Computed values

Sr2CaTeO6 in C2/m; GGA-PBEsol; mean bond length between the Ca site and its 6 nearest neighbours: 2.264 Å
NbVN2 in P3m1; GGA-PBE; unit cell dimension a: 3.106 Å; lattice constant c: 5.726 Å; calculated density: 5.967 g/cm³; average distance from each atom to its closest neighbor: 1.909 Å